DFT results

Q: What does r2SCAN+rVV10 give for InZnAsSe in R3m?
A: The elastic shear modulus is 27.6 GPa, the elastic modulus (E) is 71.9 GPa, the Poisson's coefficient ν is 0.30, the mass density is 5.44 g cm⁻³, the bulk modulus −V(∂P/∂V) is 61.4 GPa and the A^U is 0.74.

Q: What does r²SCAN give for Ti4NbS8 in R-3m?
A: The Ti 3d electron count per atom (filled states) is 2.8, the centroid of the occupied Ti 3d PDOS (EF = 0) is -3.44 eV, the Nb 4d electron count per atom (filled states) is 4.1, the S 3p electron count per atom (filled states) is 4.6 and the centroid of the occupied S 3p PDOS (EF = 0) is -4.26 eV.